| Crystal | Case | Functional | Remark | Zero-point energy of the transition state minus that of the reactant state, with hydrogen [eV] | Zero-point energy correction to the forward activation energy, with deuterium [eV] | ΔE_ZPE,rev (H) [eV] | ZPE(transition state) − ZPE(final state) for deuterium [eV] | ZPE correction to the reaction energy (H) [eV] | Reaction ZPE change, products minus reactants, with D [eV] |
|---|---|---|---|---|---|---|---|---|---|
| V_O defect in the interface region of a-La2O3 on a-HfO2 | 5.4 Å into the amorphous HfO2 from interface 1, total charge +1, reaction: H in the O vacancy → the vacancy + H on a nearby anion | r2SCAN meta-GGA | one path at one site in one model; a higher saddle may be missing; only H's modes are counted; not checked against measurements | 0.040 | 0.029 | -0.042 | -0.029 | 0.082 | 0.058 |
| SiO2 on Si(001) (model 2) | Si dangling bond (backed by three Si, a centre of the Pb family) near the interface, 1.1 Å into the Si from interface 1, total charge +1, reaction: Si-H → bare Si + H in a nearby bond | r2SCAN meta-GGA | one path at one site in one model; only H's modes are counted; the same calculation in HSE06 missed its lab check | -0.065 | -0.046 | -0.053 | -0.037 | -0.012 | -0.009 |
| V_O defect in the interface region of a-Al2O3 on a-SiO2 | 0.9 Å into the amorphous SiO2 from interface 1, total charge 0, reaction: Si-Si + H2O → Si-OH + H-Si | r2SCAN meta-GGA | one path at one site in one model; an end point may not be fully relaxed; more than one step, with one saddle converged; the path dips below its end; the products have a lower arrangement; only H's modes are counted; not checked against measurements | -0.157 | -0.111 | -0.092 | -0.065 | -0.065 | -0.046 |